Calculated properties

1. (001)-oriented tetragonal CaMnSi surface (space group P4/nmm), slab: large: r²SCAN H adsorption energy (r2SCAN) 0.19 eV, N adsorption energy (r2SCAN) -0.16 eV, hydrogen adsorption energy minus nitrogen adsorption energy with the r2SCAN meta-GGA functional 0.35 eV
2. Ge4SeS3 (space group P-1), P on S's site: a hydrogen-like model (on r2SCAN+rVV10's band mass) (remark: a hydrogen-like estimate) depth of the deepest CTL from the closest band edge 0.04 eV, acceptor transition level of the dopant relative to the valence-band maximum 0.04 eV
3. monoclinic Ba3FeW2O12 (space group C2/c): r2SCAN+U site magnetic moment (max.) 1.43 Bohr magnetons, spontaneous magnetization 0.00 T, lowest energy among non-FM spin configurations, referenced to FM -1 meV per magnetic atom
4. Pt3In2P2 (space group R-3m): r2SCAN+rVV10 shear modulus of elasticity 46 GPa, modulus of elasticity 123 GPa